Calculated properties

## ScTiCu4 (P4/mmm)
SOGGA results
DOS within ~0.2 eV of E_F: 0.442 states/eV per atom
spin polarisation near the Fermi level: 13.80 %
largest atomic spin magnetic moment: 0.222 μB

## Au5Li4 (I4/mmm)
r2SCAN results
DOS within ~0.2 eV of E_F: 0.329 states/eV per atom

## V4Ni (#69), at 12 GPa
r2SCAN results
DOS within ~0.2 eV of E_F: 1.270 states/eV per atom
G_Hill: 58.40 GPa
aggregate Young's modulus Y (VRH): 162.4 GPa
Voigt-Reuss-Hill Poisson ratio ν_VRH: 0.390
aggregate compressional wave velocity V_P: 6.668 km/s
v_t (polycrystal): 2.829 km/s

## NiMo7 (P4/mmm)
PBEsol results
DOS within ~0.2 eV of E_F: 0.860 states/eV per atom